First-principles data

[r²SCAN] Hg2PaF6 [P-31m, trigonal]: bare Drude plasma energy = 2.86 eV, minimum unscreened plasma energy over polarizations = 0.21 eV, lowest plasmon energy = 1.68 eV, interband absorption onset energy = 2.88 eV, extent of the optically clear region above the plasmon energy = 1.20 eV, absorptance averaged over the solar spectrum in the opaque limit = 67 %
[r²SCAN] TmCo3B2 [P6/mmm]: bare Drude plasma energy = 3.51 eV, minimum unscreened plasma energy over polarizations = 2.67 eV, lowest plasmon energy = 13.89 eV, LSPR quality factor −ε′/ε″ (λ = 633 nm) = 0.08, absorptance averaged over the solar spectrum in the opaque limit = 44 %, VLT (10 nm film) = 27 %
[r²SCAN] Ni3Ga4 [Ia-3d]: bare Drude plasma energy = 3.50 eV, lowest plasmon energy = 15.28 eV, LSPR quality factor −ε′/ε″ (λ = 633 nm) = 0.20, absorptance averaged over the solar spectrum in the opaque limit = 42 %, VLT (10 nm film) = 34 %, average interband contribution to Im(ε) in the 800–2500 nm range = 37
[r²SCAN] Sc3HfZr4N8 [R-3m]: bare Drude plasma energy = 6.57 eV, minimum unscreened plasma energy over polarizations = 6.00 eV, lowest plasmon energy = 2.62 eV, extent of the optically clear region above the plasmon energy = 0.19 eV, LSPR quality factor −ε′/ε″ (λ = 633 nm) = 5.4, absorptance averaged over the solar spectrum in the opaque limit = 23 %